DFT results

| Crystal | Symmetry | Case | Theory | Result |
|---|---|---|---|---|
| wurtzite GaN | P63mc | Sc on Ga's site next to interstitial H, charge -1, Cs symmetry, local vibrational mode: the 3rd highest of 4 | r²SCAN | fraction of the mode's kinetic energy localized on the defect's H atom 0.94; angle between the c axis and the displacement of the defect H atom 14 deg |
| alpha-quartz silicon dioxide | - | pair made of a carbon atom occupying an oxygen lattice site and a zirconium atom occupying a silicon lattice site, charge +2, C1 symmetry, local vibrational mode: the only one, mainly a stretch of O-C | r²SCAN | fraction of the mode's kinetic energy localized on the defect's C atom 0.62; mode kinetic energy fraction on O at 1.27 Å from the defect's C 0.37; angle between the c axis and the displacement of the defect C atom 41 deg |